Relaxed structures from a DFT study of interstitial O near the interface of SiO2 on the polar faces of 4H-SiC (model 3)

They can include metastable forms and reference structures, such as a clean host or a free molecule. Learned potentials proposed many of the starting structures, and made any amorphous part.

A periodic cell (C91H8O63Si119, charge -1, net moment 1 μB), relaxed in r2SCAN:
281
Lattice="11.0972 0 0 -0.4268 11.089 0 -0.2774 0.1456 26.3739" pbc="T T T"
C 8.02 0.803 0.649
C 4.11 4.509 0.595
C 3.26 7.497 0.582
C 0.019 0.068 0.724
C 5.015 1.538 0.685
C 1.944 2.198 0.739
C 10.116 3.026 0.717
C 7.12 3.774 0.673
C 1.142 5.233 0.734
C 6.3 6.72 0.746
C 5.496 9.658 0.663
C 9.286 5.979 0.782
C 0.318 8.183 0.777
C 8.497 8.999 0.796
C 2.392 10.422 0.81
Si 3.702 2.765 1.223
Si 9.756 1.276 1.26
Si 6.724 2.038 1.297
Si 0.713 3.51 1.326
Si 8.835 4.254 1.312
Si 5.837 4.993 1.295
Si 2.854 5.751 1.256
Si 8.018 7.218 1.325
Si 5 7.953 1.288
Si 4.171 10.894 1.261
Si -0.117 6.467 1.358
Si 2.014 8.67 1.358
Si 10.215 9.459 1.387
Si 7.162 10.197 1.352
Si 1.607 0.555 1.597
C 9.718 1.283 3.187
C 6.717 2.027 3.188
C 3.712 2.768 3.153
C 0.736 3.506 3.219
C 8.845 4.244 3.206
C 5.849 4.988 3.185
C 2.874 5.737 3.169
C -0.107 6.467 3.241
C 8.007 7.225 3.215
C 5 7.948 3.187
C 2.028 8.674 3.246
C 7.156 10.171 3.226
C 4.156 10.894 3.181
C 10.166 9.434 3.267
C 1.602 0.549 3.39
Si 6.29 0.303 3.837
Si 8.43 2.515 3.829
Si 5.427 3.261 3.811
Si 2.449 4.007 3.821
Si 7.568 5.483 3.829
Si 4.574 6.222 3.824
Si 6.715 8.439 3.839
Si 3.332 1.053 3.873
Si 0.301 1.799 3.896
Si 10.556 4.743 3.854
Si 1.601 6.951 3.863
Si 9.716 7.704 3.87
Si 3.732 9.175 3.85
Si 0.757 9.893 3.934
Si 8.87 10.659 3.864
C 6.294 0.295 5.732
C 8.432 2.513 5.728
C 5.437 3.257 5.712
C 2.455 4.002 5.725
C 10.566 4.742 5.748
C 7.573 5.478 5.726
C 4.581 6.218 5.721
C 6.716 8.431 5.734
C 3.733 9.174 5.746
C 3.322 1.045 5.761
C 0.314 1.789 5.777
C 1.605 6.954 5.755
C 9.714 7.699 5.762
C 0.754 9.903 5.808
C 8.863 10.65 5.757
Si 6.72 2.022 6.349
Si 5.862 4.985 6.346
Si 1.604 0.554 6.404
Si 9.708 1.286 6.385
Si 3.736 2.773 6.365
Si 0.751 3.515 6.385
Si 8.859 4.244 6.358
Si 2.881 5.722 6.372
Si -0.102 6.467 6.388
Si 8.003 7.202 6.367
Si 5.009 7.937 6.367
Si 2.034 8.671 6.408
Si 10.138 9.417 6.413
Si 7.151 10.15 6.37
Si 4.165 10.894 6.38
C 6.722 2.014 8.229
C 3.731 2.768 8.244
C 8.87 4.244 8.238
C 5.862 4.982 8.229
C 8.012 7.201 8.249
C 1.601 0.551 8.296
C 9.715 1.277 8.26
C 0.757 3.51 8.272
C 2.878 5.722 8.26
C -0.095 6.473 8.277
C 5.008 7.931 8.253
C 2.03 8.673 8.295
C 10.142 9.418 8.303
C 7.156 10.139 8.257
C 4.16 10.887 8.259
Si 7.154 3.749 8.842
Si 10.986 0.055 8.944
Si 8.01 0.778 8.875
Si 5.005 1.532 8.871
Si 2.037 2.279 8.923
Si 10.144 2.999 8.888
Si 4.151 4.486 8.885
Si 1.176 5.235 8.918
Si 9.296 5.975 8.89
Si 6.306 6.709 8.869
Si 3.304 7.436 8.922
Si 8.442 8.912 8.929
Si 5.444 9.653 8.887
Si 2.454 10.399 8.923
Si 0.325 8.192 8.955
C 8.01 0.762 10.75
C 5 1.525 10.747
C 7.161 3.747 10.703
C 6.317 6.71 10.743
C 2.043 2.282 10.826
C 10.148 2.985 10.767
C 4.144 4.484 10.77
C 1.171 5.235 10.813
C 9.314 5.975 10.772
C 3.297 7.429 10.826
C 8.455 8.899 10.841
C 5.446 9.642 10.768
C 2.452 10.4 10.815
C -0.115 0.059 10.856
C 0.332 8.201 10.874
Si 6.724 2.013 11.297
Si 8.879 4.239 11.333
Si 5.871 4.981 11.309
Si 0.739 3.51 11.433
Si 8.021 7.152 11.449
Si 5.021 7.911 11.396
Si 7.155 10.13 11.407
Si 4.175 10.883 11.393
Si 1.605 0.557 11.459
Si 9.673 1.289 11.466
Si 3.765 2.77 11.459
Si 2.869 5.698 11.474
Si -0.092 6.466 11.486
Si 2.046 8.688 11.504
Si 10.149 9.431 11.539
C 6.721 1.987 13.104
C 8.907 4.248 13.15
C 5.851 4.989 13.119
C 1.61 0.587 13.341
C 0.719 3.516 13.305
C 5.025 7.873 13.264
C 7.142 10.1 13.281
C 4.199 10.872 13.265
C 9.626 1.299 13.409
C 3.805 2.771 13.409
C 2.864 5.674 13.412
C -0.07 6.473 13.398
C 8.024 7.106 13.37
C 2.078 8.709 13.434
C 10.157 9.455 13.503
Si 6.326 0.324 13.795
Si 3.376 1.019 13.905
Si 0.259 1.81 13.91
Si 8.279 2.657 13.894
Si 5.642 3.297 13.88
Si 7.532 5.26 13.888
Si 4.619 6.131 13.869
Si 6.733 8.338 13.864
Si 2.418 3.909 14.018
Si 10.515 4.742 13.955
Si 9.715 7.67 14.04
Si 3.85 9.152 13.961
Si 8.776 10.651 14.042
Si 1.641 6.976 14.055
Si 0.819 9.987 14.088
C 7.126 3.732 15.103
O 6.445 0.537 15.409
O 3.49 0.82 15.518
O 0.182 1.934 15.524
O 4.788 5.909 15.481
H 9.688 7.633 15.519
O 6.663 8.191 15.485
O 2.211 3.613 15.638
O 10.244 4.75 15.555
O 4.209 9.138 15.587
O 1.766 7.148 15.682
O 1.064 10.239 15.728
O 8.434 10.638 15.668
H 7.131 3.756 16.183
Si 5.506 8.701 16.506
Si 7.085 11.079 16.506
Si 2.483 0.151 16.592
Si 1.178 2.699 16.569
Si 4.603 5.996 17.083
Si 10.298 4.667 17.233
Si 1.719 6.645 17.242
O 1.837 1.437 17.337
O 6.269 9.898 17.285
O 9.134 3.404 17.392
O 7.877 1.137 17.528
O 3.069 5.774 17.49
O 0.359 5.912 17.454
O 5.101 7.495 17.506
O 0.413 3.56 17.648
O 5.468 4.836 17.792
O 2.824 10.51 17.804
O 9.24 5.689 18.099
Si 8.37 2.423 18.353
O 1.812 7.787 18.413
O 7.064 3.128 19.049
Si 5.787 4.098 19.196
Si 2.658 10.56 19.413
Si 9.643 6.407 19.473
O 10.511 7.792 19.489
O 6.181 0.436 19.614
O 9.245 1.808 19.595
O 4.52 3.213 19.685
Si 0.948 8.252 19.705
O 1.24 9.856 19.812
O 3.896 9.642 19.953
O 3.118 0.962 20.062
O 8.249 6.824 20.186
O 6.079 5.248 20.298
O 10.455 5.284 20.372
O 5.892 7.887 20.566
Si 3.877 2.208 20.78
Si 6.807 6.581 20.829
Si 4.802 8.948 21.097
Si 9.088 1.764 21.186
O 1.389 7.665 21.171
Si 6.22 0.599 21.26
O 7.608 1.297 21.669
O 5.028 1.578 21.744
O 2.912 3.062 21.757
O 9.413 3.231 21.769
Si 10.355 4.542 21.796
O 5.585 10.18 21.839
O 10.078 0.694 21.908
O 2.8 5.717 22.102
O 3.824 8.148 22.092
Si 2.472 7.294 22.3
O 0.684 4.169 22.446
O 7.053 6.357 22.428
Si 2.286 4.27 22.616
O 9.632 5.565 22.802
O 8.736 9.672 23.228
Si 8.246 6.009 23.446
Si 9.467 11.119 23.36
O 2.001 7.608 23.865
O -0.168 11.105 24.067
O 2.697 4.205 24.206
O 8.661 7.31 24.3
O 8.977 0.869 24.388
Si 8.058 8.776 24.395
O 7.785 4.936 24.543
O 6.449 8.651 24.505
O 7.106 2.452 24.648
O 5.277 4.17 24.601
O 3.944 9.131 24.689
O 5.928 11.131 24.66
O 4.071 6.427 24.759
Si 3.154 7.748 25.046
Si 3.906 4.843 25.098
Si 7.57 1.015 25.166
Si 6.749 3.901 25.195
Si 5.374 9.693 25.179
Si 0.791 0.42 25.53
O 1.346 1.988 25.692
O 8.533 9.47 25.773
O 1.71 10.563 25.759
H 4.746 1.67 25.96
H 9.873 3.198 25.993
H 0.812 5.371 26.009
H 6.04 6.864 26.025
H 9.047 6.137 26.068
H 0.04 8.336 26.053

A periodic cell (C91H8O63Si119, charge -2), relaxed in r2SCAN:
281
Lattice="11.0972 0 0 -0.4268 11.089 0 -0.2774 0.1456 26.3739" pbc="T T T"
C 4.12 4.496 0.579
C 3.27 7.486 0.564
C 0.036 0.057 0.734
C 8.03 0.791 0.658
C 5.03 1.53 0.684
C 1.957 2.187 0.737
C 10.129 3.017 0.714
C 7.137 3.768 0.661
C 1.153 5.225 0.726
C 6.311 6.712 0.742
C 5.505 9.648 0.659
C 9.297 5.973 0.775
C 0.332 8.179 0.774
C 8.508 8.982 0.805
C 2.415 10.416 0.826
Si 3.716 2.757 1.22
Si 2.867 5.742 1.244
Si 9.77 1.268 1.262
Si 6.739 2.032 1.296
Si 0.726 3.503 1.323
Si 8.849 4.248 1.307
Si 5.847 4.984 1.284
Si 8.027 7.207 1.332
Si 5.008 7.944 1.281
Si 4.189 10.889 1.27
Si -0.105 6.462 1.352
Si 2.031 8.661 1.356
Si 10.227 9.451 1.393
Si 7.172 10.187 1.354
Si 1.624 0.549 1.606
C 3.726 2.768 3.149
C 9.733 1.284 3.186
C 6.731 2.029 3.185
C 0.75 3.506 3.214
C 8.859 4.244 3.2
C 5.862 4.986 3.176
C 2.889 5.737 3.158
C -0.094 6.467 3.234
C 8.019 7.223 3.215
C 5.012 7.948 3.179
C 2.043 8.674 3.243
C 7.168 10.171 3.225
C 4.173 10.896 3.183
C 10.179 9.434 3.268
C 1.618 0.551 3.394
Si 6.305 0.306 3.841
Si 8.443 2.517 3.83
Si 5.441 3.263 3.811
Si 2.463 4.009 3.818
Si 7.58 5.482 3.827
Si 4.588 6.223 3.819
Si 6.728 8.441 3.838
Si 3.348 1.056 3.877
Si 0.315 1.801 3.899
Si 10.57 4.744 3.851
Si 1.616 6.952 3.859
Si 9.73 7.704 3.869
Si 3.747 9.177 3.85
Si 0.771 9.895 3.935
Si 8.883 10.661 3.865
C 6.308 0.306 5.732
C 8.445 2.522 5.726
C 5.451 3.266 5.709
C 2.472 4.01 5.718
C 10.581 4.749 5.74
C 7.587 5.486 5.719
C 4.598 6.229 5.713
C 1.621 6.963 5.747
C 6.733 8.442 5.728
C 3.749 9.187 5.742
C 3.336 1.056 5.76
C 0.328 1.798 5.774
C 9.729 7.707 5.755
C 0.767 9.914 5.803
C 8.876 10.66 5.754
Si 5.876 4.995 6.346
Si 1.619 0.565 6.408
Si 9.722 1.296 6.386
Si 6.733 2.033 6.356
Si 3.751 2.783 6.369
Si 0.768 3.524 6.385
Si 8.874 4.254 6.356
Si 2.899 5.732 6.369
Si -0.086 6.477 6.383
Si 8.018 7.212 6.364
Si 5.027 7.952 6.364
Si 2.048 8.684 6.404
Si 10.152 9.428 6.412
Si 7.165 10.164 6.374
Si 4.179 10.907 6.386
C 6.734 2.031 8.234
C 3.748 2.783 8.243
C 8.885 4.261 8.23
C 5.878 4.999 8.223
C 2.9 5.739 8.248
C 8.027 7.217 8.239
C 5.03 7.957 8.242
C 1.617 0.569 8.295
C 9.73 1.296 8.254
C 0.776 3.526 8.264
C -0.078 6.49 8.262
C 2.045 8.695 8.28
C 10.156 9.436 8.296
C 7.169 10.162 8.258
C 4.173 10.91 8.262
Si 7.17 3.768 8.843
Si 11 0.076 8.945
Si 8.03 0.803 8.886
Si 5.016 1.552 8.893
Si 2.056 2.297 8.933
Si 10.162 3.017 8.886
Si 4.168 4.499 8.89
Si 1.194 5.255 8.909
Si 9.313 5.993 8.883
Si 6.321 6.728 8.866
Si 3.326 7.464 8.901
Si 0.343 8.209 8.946
Si 8.452 8.931 8.923
Si 5.455 9.682 8.898
Si 2.47 10.419 8.931
C 7.178 3.772 10.698
C 6.331 6.735 10.735
C -0.103 0.085 10.848
C 8.036 0.8 10.76
C 5.008 1.556 10.773
C 2.063 2.304 10.829
C 10.169 3.013 10.755
C 4.164 4.501 10.768
C 1.197 5.263 10.787
C 9.332 5.999 10.758
C 3.328 7.475 10.774
C 8.46 8.923 10.822
C 5.454 9.689 10.78
C 2.465 10.427 10.82
C 0.35 8.222 10.853
Si 6.739 2.044 11.313
Si 8.899 4.263 11.326
Si 5.887 5.002 11.312
Si 0.763 3.538 11.431
Si 2.904 5.754 11.428
Si 8.037 7.174 11.437
Si 5.039 7.95 11.386
Si 7.172 10.168 11.404
Si 4.169 10.924 11.442
Si 1.615 0.582 11.473
Si 9.709 1.328 11.491
Si 3.768 2.798 11.518
Si -0.066 6.486 11.472
Si 2.073 8.702 11.49
Si 10.156 9.45 11.51
C 6.736 2.023 13.118
C 8.93 4.275 13.136
C 5.878 5.009 13.12
C 5.058 7.927 13.248
C 1.603 0.593 13.336
C 0.752 3.554 13.273
C 2.925 5.776 13.284
C 7.164 10.151 13.269
C 4.176 10.928 13.343
C -0.046 6.49 13.376
C 8.043 7.131 13.351
C 2.101 8.709 13.402
C 10.153 9.464 13.438
C 9.682 1.353 13.458
C 3.791 2.812 13.502
Si 6.329 0.362 13.798
Si 4.645 6.18 13.829
Si 6.765 8.385 13.837
Si 8.307 2.69 13.894
Si 5.646 3.329 13.913
Si 10.563 4.755 13.923
Si 7.558 5.284 13.881
Si 3.297 1.063 14.038
Si 0.351 1.882 13.985
Si 1.677 6.966 14.045
Si 9.737 7.689 14.005
Si 3.86 9.178 13.978
Si 0.811 9.957 14.011
Si 8.813 10.69 14.018
Si 2.422 4.104 14.051
C 7.174 3.766 15.118
O 6.467 0.566 15.414
O 4.848 6.001 15.444
O 2.118 4.465 15.533
O 10.16 4.806 15.517
H 9.711 7.677 15.484
O 6.735 8.278 15.458
O 0.5 2.082 15.556
O 4.248 9.129 15.602
O 0.966 9.992 15.638
O 8.478 10.662 15.648
O 3.115 0.844 15.652
O 1.721 7.149 15.682
H 7.186 3.776 16.202
Si 5.571 8.729 16.496
Si 7.131 11.09 16.467
Si 1.675 11.081 16.643
Si 4.722 6.032 17.05
Si 10.426 4.684 17.116
Si 0.84 2.309 17.206
Si 1.816 6.487 17.172
O 6.317 9.939 17.289
O 0.877 0.655 17.474
O 7.941 1.188 17.47
O 5.284 7.504 17.501
O 10.517 3.144 17.565
O 0.602 5.545 17.564
O 3.242 5.888 17.579
O 5.568 4.845 17.742
O 2.676 10.47 17.766
O 2.083 2.903 17.89
O 9.27 5.506 17.961
O 1.695 7.68 18.322
Si 7.63 1.681 18.95
O 7.069 3.19 19.004
Si 5.719 4.079 19.15
Si 9.581 6.217 19.388
O 10.45 7.596 19.444
Si 2.554 10.464 19.369
O 4.508 3.116 19.586
Si 0.89 8.101 19.647
O 6.555 0.685 19.672
O 9.004 1.614 19.805
O 3.847 9.571 19.845
O 1.179 9.7 19.825
O 8.14 6.628 19.996
O 3.05 0.846 20.064
O 10.347 5.101 20.314
O 5.927 5.192 20.316
O 5.871 7.846 20.527
Si 3.812 2.14 20.668
Si 6.74 6.508 20.762
Si 4.761 8.925 20.998
O 1.343 7.503 21.122
Si 6.258 0.601 21.27
Si 9.034 1.685 21.403
O 4.996 1.53 21.629
O 2.908 3.018 21.696
O 5.562 10.153 21.721
Si 10.351 4.477 21.79
O 9.415 3.163 21.899
O 10.115 0.646 22.006
O 7.583 1.217 21.993
O 3.781 8.147 22.023
O 2.861 5.675 22.094
Si 2.466 7.242 22.247
O 0.706 4.166 22.41
O 7.086 6.329 22.353
Si 2.315 4.227 22.567
O 9.657 5.563 22.757
O 8.734 9.624 23.252
Si 8.257 5.975 23.393
Si 9.495 11.044 23.436
O 2.013 7.572 23.826
O -0.132 11.006 24.111
O 2.724 4.155 24.167
O 8.644 7.26 24.284
Si 8.05 8.725 24.407
O 9.031 0.815 24.47
O 7.799 4.893 24.485
O 6.443 8.614 24.517
O 5.294 4.139 24.594
O 7.14 2.424 24.657
O 4.079 6.399 24.744
O 3.952 9.109 24.671
O 5.954 11.102 24.658
Si 3.159 7.722 25.013
Si 3.914 4.811 25.072
Si 7.59 0.986 25.178
Si 6.77 3.879 25.179
Si 5.376 9.673 25.176
Si 0.819 0.394 25.551
O 1.357 1.97 25.689
O 8.545 9.417 25.777
O 1.748 10.556 25.775
H 4.761 1.659 25.959
H 9.885 3.187 25.989
H 0.821 5.363 26.001
H 6.054 6.857 26.021
H 9.05 6.134 26.059
H 0.053 8.337 26.051

A periodic cell (C91H8O63Si119, charge -2), relaxed in r2SCAN:
281
Lattice="11.0972 0 0 -0.4268 11.089 0 -0.2774 0.1456 26.3739" pbc="T T T"
C 3.263 7.504 0.544
C 4.128 4.513 0.572
C 0.039 0.061 0.748
C 8.035 0.797 0.666
C 5.03 1.536 0.685
C 1.958 2.193 0.743
C 10.128 3.02 0.726
C 7.141 3.774 0.674
C 1.149 5.229 0.73
C 6.31 6.718 0.747
C 5.507 9.655 0.658
C 9.295 5.975 0.794
C 0.328 8.182 0.783
C 8.507 8.991 0.812
C 2.416 10.422 0.84
Si 3.716 2.769 1.211
Si 2.866 5.757 1.231
Si 9.771 1.27 1.272
Si 6.739 2.036 1.298
Si 0.724 3.507 1.328
Si 8.848 4.25 1.322
Si 5.848 4.99 1.289
Si 8.024 7.213 1.336
Si 4.999 7.949 1.271
Si 4.19 10.893 1.271
Si -0.107 6.465 1.361
Si 2.029 8.664 1.357
Si 10.225 9.454 1.4
Si 7.169 10.191 1.358
Si 1.625 0.554 1.616
C 3.718 2.769 3.148
C 9.725 1.28 3.197
C 6.722 2.026 3.19
C 0.741 3.504 3.222
C 8.85 4.241 3.214
C 5.853 4.986 3.182
C 2.879 5.738 3.157
C -0.102 6.464 3.245
C 8.009 7.221 3.222
C 5 7.946 3.179
C 2.033 8.67 3.249
C 7.158 10.167 3.232
C 4.165 10.894 3.189
C 10.171 9.43 3.278
C 1.609 0.549 3.405
Si 6.295 0.303 3.844
Si 8.432 2.513 3.835
Si 5.43 3.261 3.812
Si 2.454 4.008 3.818
Si 7.569 5.479 3.833
Si 4.575 6.221 3.82
Si 6.713 8.436 3.841
Si 3.34 1.054 3.878
Si 0.306 1.797 3.905
Si 10.56 4.741 3.859
Si 1.606 6.948 3.864
Si 9.719 7.699 3.876
Si 3.736 9.172 3.853
Si 0.762 9.889 3.941
Si 8.872 10.655 3.87
C 6.291 0.295 5.736
C 8.426 2.512 5.732
C 5.432 3.257 5.712
C 2.454 4.002 5.724
C 7.567 5.476 5.728
C 4.576 6.218 5.72
C 6.71 8.428 5.735
C 3.73 9.174 5.749
C 3.321 1.047 5.764
C 0.311 1.788 5.783
C 10.563 4.739 5.751
C 1.602 6.951 5.758
C 9.71 7.694 5.765
C 0.752 9.9 5.813
C 8.859 10.646 5.761
Si 1.603 0.552 6.41
Si 9.702 1.284 6.387
Si 6.712 2.023 6.353
Si 3.732 2.774 6.372
Si 0.749 3.514 6.39
Si 8.853 4.243 6.361
Si 5.855 4.984 6.351
Si 2.878 5.721 6.378
Si -0.104 6.464 6.394
Si 7.996 7.199 6.371
Si 5.003 7.936 6.375
Si 2.032 8.669 6.415
Si 10.133 9.413 6.416
Si 7.144 10.148 6.374
Si 4.161 10.894 6.387
C 6.705 2.016 8.231
C 3.72 2.769 8.249
C 8.858 4.245 8.238
C 5.849 4.982 8.233
C 1.593 0.548 8.297
C 9.702 1.277 8.256
C 0.75 3.51 8.274
C 2.869 5.72 8.265
C -0.102 6.47 8.281
C 7.999 7.198 8.25
C 4.995 7.931 8.261
C 2.023 8.67 8.3
C 10.13 9.413 8.3
C 7.14 10.136 8.256
C 4.148 10.888 8.263
Si 7.142 3.749 8.845
Si 10.974 0.052 8.937
Si 7.992 0.778 8.869
Si 4.986 1.531 8.887
Si 2.027 2.276 8.933
Si 10.134 3 8.885
Si 4.137 4.485 8.899
Si 1.169 5.234 8.928
Si 9.286 5.976 8.893
Si 6.292 6.709 8.879
Si 3.292 7.432 8.939
Si 8.426 8.911 8.929
Si 5.426 9.656 8.901
Si 2.445 10.397 8.934
Si 0.317 8.191 8.959
C 7.979 0.764 10.733
C 7.145 3.749 10.702
C 4.971 1.528 10.763
C 2.025 2.277 10.83
C 10.132 2.988 10.757
C 4.127 4.482 10.781
C 1.161 5.233 10.822
C 9.3 5.978 10.774
C 6.296 6.71 10.751
C 3.279 7.423 10.844
C 8.429 8.899 10.832
C 5.415 9.65 10.781
C 2.437 10.396 10.82
C 10.532 11.145 10.831
C 0.318 8.202 10.871
Si 6.697 2.014 11.297
Si 8.865 4.24 11.329
Si 5.853 4.978 11.319
Si 9.646 1.284 11.432
Si 0.727 3.504 11.435
Si 5.001 7.918 11.414
Si 7.128 10.135 11.403
Si 4.141 10.894 11.442
Si 1.583 0.544 11.463
Si 3.737 2.772 11.498
Si 2.856 5.688 11.508
Si -0.1 6.471 11.488
Si 8.002 7.153 11.452
Si 2.031 8.69 11.523
Si 10.124 9.431 11.523
C 6.691 1.994 13.099
C 8.893 4.25 13.147
C 5.838 4.981 13.127
C 1.565 0.563 13.314
C 9.584 1.293 13.34
C 0.695 3.502 13.305
C 5.004 7.886 13.28
C 7.113 10.112 13.27
C 4.154 10.894 13.322
C 3.769 2.779 13.433
C -0.077 6.478 13.399
C 8.003 7.106 13.372
C 2.059 8.713 13.45
C 2.85 5.658 13.467
C 10.121 9.448 13.455
Si 6.288 0.336 13.801
Si 0.224 1.766 13.841
Si 8.26 2.646 13.865
Si 5.607 3.29 13.895
Si 10.511 4.742 13.917
Si 7.515 5.256 13.893
Si 4.619 6.14 13.877
Si 6.717 8.355 13.861
Si 9.696 7.68 14.024
Si 3.826 9.179 14.005
Si 8.76 10.656 13.996
Si 3.295 1.04 14.064
Si 2.372 3.864 14.101
Si 1.643 6.984 14.075
Si 0.769 9.983 14.093
C 7.139 3.72 15.111
O 6.469 0.579 15.407
O 0.038 1.807 15.436
O 10.234 4.812 15.539
O 4.91 5.966 15.476
H 9.681 7.661 15.505
O 6.701 8.278 15.484
O 3.18 1.022 15.613
O 4.226 9.137 15.62
O 8.46 10.678 15.631
O 2.015 3.537 15.715
O 1.795 7.146 15.702
O 0.838 10.086 15.716
H 7.15 3.715 16.196
Si 1.038 2.422 16.549
Si 5.546 8.772 16.52
Si 7.129 11.117 16.471
Si 10.598 4.804 17.125
Si 4.768 6.06 17.076
Si 1.156 10.631 17.245
Si 1.924 6.719 17.278
O 6.315 9.972 17.297
O 1.298 1.145 17.495
O 7.96 1.21 17.48
O 0.054 3.339 17.495
O 0.674 5.79 17.536
O 3.246 5.811 17.472
O 5.234 7.551 17.531
O 5.651 4.917 17.777
O 2.683 10.502 17.847
O 9.397 5.424 18.035
O 0.247 9.667 18.19
O 1.968 7.806 18.443
Si 7.695 1.705 18.974
O 7.164 3.23 19.014
Si 5.852 4.162 19.186
O 10.521 7.65 19.337
Si 9.718 6.276 19.417
Si 0.837 8.557 19.42
Si 2.851 10.564 19.449
O 4.597 3.243 19.595
O 6.631 0.738 19.734
O 9.091 1.644 19.797
O 4.226 9.736 19.758
O 3.336 1 20.04
O 8.258 6.65 20.02
O 1.62 9.846 20.189
O 6.046 5.266 20.346
O 10.472 5.166 20.361
O 6.024 7.917 20.645
Si 4.009 2.268 20.75
Si 6.878 6.565 20.817
O 1.216 7.662 21.045
Si 4.877 8.997 21.028
Si 6.365 0.652 21.342
Si 9.143 1.719 21.401
O 5.184 1.687 21.719
O 3.054 3.152 21.705
Si 10.444 4.514 21.819
O 5.624 10.228 21.833
O 9.488 3.208 21.878
O 3.751 8.249 21.9
O 10.206 0.673 22.02
O 7.715 1.24 22.025
O 2.797 5.811 22.043
Si 2.361 7.404 22.11
O 0.782 4.123 22.416
O 7.211 6.327 22.396
Si 2.376 4.346 22.55
O 9.773 5.57 22.835
O 8.736 9.652 23.258
Si 9.52 11.063 23.439
Si 8.365 5.98 23.45
O 2.02 7.674 23.765
O 2.777 4.237 24.148
O -0.12 10.988 24.133
O 8.706 7.286 24.333
Si 8.072 8.74 24.416
O 9.063 0.848 24.477
O 7.89 4.885 24.526
O 6.465 8.608 24.526
O 5.352 4.232 24.594
O 3.972 9.154 24.649
O 7.131 2.434 24.671
O 4.094 6.462 24.736
O 5.995 11.104 24.661
Si 3.147 7.774 24.952
Si 3.955 4.877 25.065
Si 7.616 1.001 25.182
Si 6.808 3.902 25.19
Si 5.399 9.681 25.169
Si 0.825 0.396 25.562
O 1.357 1.975 25.698
O 8.542 9.45 25.789
O 1.754 10.562 25.791
H 4.767 1.661 25.96
H 9.88 3.19 26.001
H 0.808 5.366 26.005
H 6.053 6.861 26.025
H 9.053 6.131 26.081
H 0.047 8.336 26.058
